Simulation summary

At the r2SCAN meta-GGA level, matlockite-type CaFCl shows a bulk elastic modulus of 56 GPa.
At the SevenNet-l3i5 (machine-learned potential) level, MgCdIn<sub>4</sub>O<sub>8</sub> (space group F-43m, no. 216) shows a bulk elastic modulus of 134 GPa.
At the SevenNet-l3i5 (machine-learned potential) level, ordered Cd<sub>0.4</sub>Zn<sub>0.6</sub>Te (space group I-4m2, no. 119) shows a bulk elastic modulus of 40 GPa.
At the PBE+D3(BJ) level, ordered GaTe<sub>0.5</sub>Se<sub>0.5</sub> (space group P3m1, no. 156) shows a bulk elastic modulus of 29 GPa.
At the DFT (PBEsol) level, Al<sub>2</sub>GaF<sub>9</sub> (space group P-3m1, no. 164) shows a bulk elastic modulus of 127 GPa.
According to SevenNet-0 (machine-learned potential), VGaO<sub>3</sub> (space group R-3, no. 148) has a bulk elastic modulus of 193 GPa.
At the rev-vdW-DF2 level, WTaTe<sub>4</sub> (space group P-6m2, no. 187) shows a bulk elastic modulus of 39 GPa.
According to PW91, zinc-blende SiGe (space group F-43m) has a bulk elastic modulus of 75 GPa.
According to r²SCAN+D3(BJ), Na<sub>2</sub>TaNbO<sub>6</sub> (space group R3, no. 146) has a bulk elastic modulus of 93 GPa.
At the PET-OMAD-S (machine-learned potential) level, Zr2Si2SeS (space group P4mm) shows a bulk elastic modulus of 118 GPa.
At the GFN1-xTB (tight binding) level, Ga<sub>2</sub>Al<sub>4</sub>PAs<sub>5</sub> (space group P3m1, no. 156) shows a bulk elastic modulus of 64 GPa.
At the DFT (PBE) level, Nb<sub>3</sub>NiZn (space group I4mm, no. 107) shows a bulk elastic modulus of 160 GPa.